DFT results

N on S's site at the S core of the 30° Shockley partial in ZnS (space group F-43m) (Burgers vector 1/6⟨112⟩, line along ⟨110⟩, glide plane (111), core structure: glide set, unreconstructed, one defect per 15.2 Å of line) was studied in r2SCAN, where its distance from N to its nearest atom (at the core, charge +1) equals 1.80 Å, its Löwdin charge of N (at the core, charge +1) equals -1.21 e, its distance of its best site from the core's centre (charge +1) equals 0.5 Å and its excess Voronoi volume of its best site in the clean core (charge +1) equals 10.1 %.

N on Ge's site at the 90° Shockley partial in Ge (space group Fd-3m) (Burgers vector 1/6⟨112⟩, line along ⟨110⟩, glide plane (111), core structure: glide set, with the double-period reconstruction, one defect per 16.1 Å of line) was studied in r2SCAN, where its distance from N to its nearest atom (in the bulk, charge -1) equals 1.94 Å and its Löwdin charge of N (in the bulk, charge -1) equals -0.76 e.